[vdW-DF-cx] ZrHf₃Se₇Te in #156, neutral Se monovacancy (V_Se) (site 5 of 7), periodic cell with 36 atoms: mean density of states in a window of roughly ±0.4 eV centred on EF = 0.329 states/eV per atom
[DFT-PBEsol] Pd4SeS7 in R3: mean density of states in a window of roughly ±0.4 eV centred on EF = 0.582 states/eV per atom
[DFT (LDA)] BiCaO₂Cl(1 1 0) surface in #11, film thickness 10.2 Å: calculated smallest direct gap = 3.172 eV
[DFT-r2SCAN] YPt2Ge in P63/mmc, (10-10) surface, 15.0 Å film: mean nearest-neighbor separation = 2.639 Å, film thickness (nucleus to nucleus) = 13.48 Å, smallest interatomic separation = 2.486 Å